- orthorhombic (Pca2_1) Hf0.5Zr0.5O2(001) ferroelectric capacitor with Ti-terminated TiN(111) electrodes at zero bias, 8 cation planes thick, ordered alloy, rock-salt TiN strained to fit the film, abrupt single-domain model, polarization counted from cubic fluorite, with Nb in place of all the outermost cations and 1/2 O added for each outermost cation at its top interface, polarized away from the top interface, at the interface that the polarization points away from: r2SCAN+rVV10 (remark: not checked against measurements; the film became distorted at an interface; the film reconstructed here) surface density of contacts between the film's O and the electrode's Ti 34.1 per nm², minimum distance between O in the film and Ti in the electrode 2.01 Å, avg. contact length, film O to electrode Ti 2.12 Å, surface density of contacts between the film's Nb and the electrode's Ti 22.7 per nm², minimum distance between Nb in the film and Ti in the electrode 2.71 Å, avg. contact length, film Nb to electrode Ti 3.14 Å
- TiC(001)/P4mm-PbZr0.5Ti0.5O3(001)/TiC(001) capacitor under short-circuit boundary conditions, 16 cation planes thick, ending in (Zr,Ti)O2 below and PbO above, ordered alloy, rock-salt TiC strained to fit the film, abrupt single-domain model, polarized toward the top interface, at the interface that the polarization points away from: r2SCAN+rVV10 (remark: not checked against measurements; the electrode is strained by up to 7.7%) surface density of contacts between the film's O and the electrode's Ti 12.6 per nm², minimum distance between O in the film and Ti in the electrode 2.00 Å, avg. contact length, film O to electrode Ti 2.01 Å, surface density of contacts between the film's Zr and the electrode's C 3.1 per nm², minimum distance between Zr in the film and C in the electrode 2.47 Å, avg. contact length, film Zr to electrode C 2.47 Å